Simulation summary

| Compound | Symmetry | Theory | Net moment [μB per atom] |
|---|---|---|---|
| BaSc2HfInCO | No. 129 | r2SCAN | 0.00 |
| YCuO2 | No. 11 | r²SCANh | 0.00 |